DFT results

Ti-Ni-Al compound Ti2NiAl3, (10-10)-cut slab, about 9 Å thick, orientation given in the ordered crystal's axes, with copper in place of the outermost aluminum
functional: GGA-PBEsol
magnetic moment per atom: 0.2 μB/atom

iron copper selenide (FeCu4Se4) (I-42m)
functional: r2SCAN meta-GGA
magnetic moment per atom: 0.4 μB/atom